Simulation summary

Formula  Symmetry  Case  experiment  Method  Calculated bandgap [eV]
intermetallic MoCu$_{3}$  P6$_{3}$/mmc  -  -  DFT-PBEsol  0.0
intermetallic InBi  P4/nmm  +2.4% isotropic strain within the (001) plane  -  DFT-HSE06  0.0
Mg$_{6}$SnO$_{8}$ (magnesium tin oxide)  Fm$\bar{3}$m  -  -  r²SCAN+rVV10  4.7
HfSSe  P3m1  -  -  PBE0-1/3  2.2
Mg$_{2}$SiO$_{4}$  Cmc2$_{1}$  -  Mg2SiO4 (forsterite, Pnma): band gap = 8.7 eV (300 K, normal-incidence specular reflectance)  r²SCAN+D3(BJ)  5.7
Ca$_{2}$RuH$_{6}$ (calcium ruthenium hydride)  Fm$\bar{3}$m  in the Sr$_{2}$RuH$_{6}$ lattice  -  DFT-r2SCAN  2.6
Ta$_{3}$Si$_{2}$ (tantalum silicide)  P4/mbm  -  -  DFT-HSE06  0.0
MgZrCd  P4/nmm  -  -  DFT-HSE06  0.0
In$_{4}$GaAs$_{3}$P$_{2}$  R3m  2 GPa  -  DFT-HSE06  0.7
BaClBr  Pnma  -  -  DD-r²SCANH  7.7
TiTa2C2  Immm  -  -  r²SCAN+rVV10  0.0
TiCrN2  P4/mmm  -  -  AM05  0.0
intermetallic TaRhZn$_{2}$  P4mm  -  -  DFT-HSE06  0.0
IrAsTe  Pmn2$_{1}$  -2% isotropic strain within the (100) plane  -  DFT-PBEsol  0.2
La$_{2}$Br$_{4}$ICl  Amm2  +2.4% shear, axes [010] and [100]  -  M05  4.3
intermetallic SrYSn$_{4}$  I$\bar{4}$m2  -  -  r²SCAN+SOC  0.0